First-principles data

Sn3IrY3 (C2/m) | r2SCAN | states at the Fermi level: 0.63 per eV per atom
Mo3NbTi2 (Imma) | r2SCAN | states at the Fermi level: 1.47 per eV per atom